Calculated properties

Task: estimate the WC result for Nb$_{3}$Ni (Pm-3n, #223).
Answer: N(E) within ~0.2 eV of E$_{F}$ 1.157 states/eV per atom

Q: What does MS-B86bl give for CoAuCu (P3m1, #156)?
A: The N(E) within ~0.2 eV of E$_{F}$ is 0.666 states/eV per atom, the mean magnitude of the group velocity on the Fermi surface is 4.455 10⁵ m/s, the spin polarization near the Fermi level is -53.08 % and the largest local magnetic moment (spin contribution) is 1.801 μB.

Task: estimate the GGA-PBEsol result for Ti$_{2}$Pb (Cmcm, #63).
Answer: N(E) within ~0.2 eV of E$_{F}$ 1.165 states/eV per atom, isotropic shear modulus μ (Hill approximation) 47.25 GPa, aggregate Young's modulus Y (VRH) 124.3 GPa, Poisson's ratio (Voigt–Reuss–Hill average) 0.315, polycrystalline longitudinal sound velocity 4.402 km/s and polycrystalline shear wave velocity 2.286 km/s

Task: estimate the r2SCAN+D4 result for In$_{2}$Bi$_{2}$Te$_{5}$ (P-3m1, #164).
Answer: N(E) within ~0.2 eV of E$_{F}$ 0.335 states/eV per atom

Task: estimate the EV93 result for PtZrF$_{6}$ (R-3, #148).
Answer: N(E) within ~0.2 eV of E$_{F}$ 0.896 states/eV per atom

Q: What does r2SCAN meta-GGA give for ScZnIn$_{2}$ (P4/mmm, #123)?
A: The N(E) within ~0.2 eV of E$_{F}$ is 0.306 states/eV per atom and the mean magnitude of the group velocity on the Fermi surface is 8.363 10⁵ m/s.

Q: What does PBEsol+SOC give for YCu$_{3}$P (P4mm, #99)?
A: The N(E) within ~0.2 eV of E$_{F}$ is 0.383 states/eV per atom.

Q: What does HISS give for Ag$_{8}$Al (I4/mmm, #139) (ε$_{biax}$ = +3% in the (110) plane, all other strains zero)?
A: The N(E) within ~0.2 eV of E$_{F}$ is 0.238 states/eV per atom, the energy relative to the unstrained structure is 17.66 meV/atom and the direction-averaged in-plane stress σ$_{ip}$ (positive for tension) is 4.945 GPa.

Task: estimate the DFT-LDA result for NbCu2 (Immm).
Answer: N(E) within ~0.2 eV of E$_{F}$ 0.449 states/eV per atom and mean magnitude of the group velocity on the Fermi surface 4.363 10⁵ m/s

Q: What does WC give for Ru$_{3}$Cu$_{2}$Ag (P3m1, #156) (in the unit cell of Ru$_{3}$Ir$_{2}$Ag)?
A: The N(E) within ~0.2 eV of E$_{F}$ is 1.061 states/eV per atom, the spin polarization near the Fermi level is -1.59 % and the largest local magnetic moment (spin contribution) is 0.422 μB.

Q: What does r2SCAN meta-GGA give for A15 V$_{3}$Au (Pm-3n, #223) (-2.4% (001) biaxial strain) (remark: doubtful: the average over energy may be far from the value at the Fermi level itself, and can even change the other way)?
A: The N(E) within ~0.2 eV of E$_{F}$ is 1.593 states/eV per atom.

Q: What does HSE06 hybrid DFT give for Rh$_{3}$Pt (I4/mmm, #139)?
A: The N(E) within ~0.2 eV of E$_{F}$ is 1.005 states/eV per atom and the mean magnitude of the group velocity on the Fermi surface is 5.401 10⁵ m/s.

Q: What does r2SCAN+D3(BJ) give for Ti4Al (I4/m) (on the lattice of Zr4Al)?
A: The N(E) within ~0.2 eV of E$_{F}$ is 1.115 states/eV per atom, the spin polarization near the Fermi level is 6.87 % and the largest local magnetic moment (spin contribution) is 0.463 μB.

Task: estimate the DFT-LDA result for LaGaSi (P-6m2).
Answer: N(E) within ~0.2 eV of E$_{F}$ 0.250 states/eV per atom and mean magnitude of the group velocity on the Fermi surface 4.177 10⁵ m/s

Task: estimate the GGA-PBEsol result for LaPdGa (C2/m, #12).
Answer: N(E) within ~0.2 eV of E$_{F}$ 0.659 states/eV per atom, isotropic shear modulus μ (Hill approximation) 23.33 GPa, aggregate Young's modulus Y (VRH) 64.15 GPa, intraband plasma frequency ω$_{p}$ (isotropic average) 3.798 eV, product of resistivity and electron mean free path, averaged over directions 15.56 10⁻¹⁶ Ω m² and Poisson's ratio (Voigt–Reuss–Hill average) 0.375

Task: estimate the r2SCAN meta-GGA result for TiWAl (I4mm, #107).
Answer: N(E) within ~0.2 eV of E$_{F}$ 0.953 states/eV per atom, mean magnitude of the group velocity on the Fermi surface 2.547 10⁵ m/s, intraband plasma frequency ω$_{p}$ (isotropic average) 3.571 eV, intraband plasma energy for polarisation parallel to the basal plane 4.131 eV, free-carrier plasma energy in the c direction 2.032 eV and product of resistivity and electron mean free path, averaged over directions 11.53 10⁻¹⁶ Ω m²